Simulation summary

r2SCAN+D3(BJ) gives a sheet of Nb3Te2 (space group I4/mmm) (1 layer) an electronic DOS in a window of about ±0.2 eV centered on the Fermi energy of 0.452 states/eV per atom.
PET-OMat-S (machine-learned potential) predicts that Pd5Ag2 (space group #15) (remark: without LO-TO splitting) has a highest phonon wavenumber at q = 0 (without LO–TO splitting) of 196 cm-1.
OFR2 predicts that neutral O_i in HfMoPt4Si6 (space group #6) (24-atom cell) has an electronic DOS in a window of about ±0.4 eV centered on the Fermi energy of 0.238 states/eV per atom.
hybrid DFT (HSE06) gives the (11-20) surface plane of MoCo3Si5 (space group #156) (5.7 Å film) a work function of 4.84 eV.
DFT (PBEsol) gives the (100) surface plane of YPt2Si (space group #62) (3.6 Å film) (remark: doubtful) an electronic DOS in a window of about ±0.2 eV centered on the Fermi energy of 0.628 states/eV per atom.
DFT (r2SCAN) gives Au12Ag3Cu (space group P4/mmm) an a of 4.118 angstrom and a unit cell dimension c of 16.14 angstrom.
DFT (PBEsol) predicts that Ga8Al4As2BiSb9 (space group #8) (far pair) has a pair binding energy (negative = bound) of -0.085 eV.
HSE06+D3(BJ) gives InGa7TeSe7 (space group #156) a computed maximum gap around the Fermi energy of 0.927 eV and a computed energy gap between occupied and unoccupied states of 0.927 eV.
PET-OMat-S (machine-learned potential) gives Rb2LiRhH6 (space group #164) a Voigt–Reuss–Hill shear modulus of 9.15 GPa, a polycrystalline Young's modulus (Hill) of 22.62 GPa, an elastic stiffness constant C11 of 33.01 GPa, an elastic stiffness constant C12 of 9.94 GPa, an elastic stiffness constant C13 of -4.22 GPa and an elastic stiffness constant C33 of 60.19 GPa.
hybrid DFT (HSE06) gives the (010) surface plane of Ru2CuAl3 (space group #65) (12.5 Å film) (remark: doubtful: it includes the strain energy of another functional's geometry) an E_surf of 2.30 J m-2.
DFT (PBEsol) predicts that the (100) surface of BaAu2AgGa (space group I-4m2) (4.4 Å film) has a work function of 3.12 eV.
sX-LDA gives the (11-20) surface plane of PbSn2S3 (space group #164) (8.2 Å film) an EA of 3.62 eV.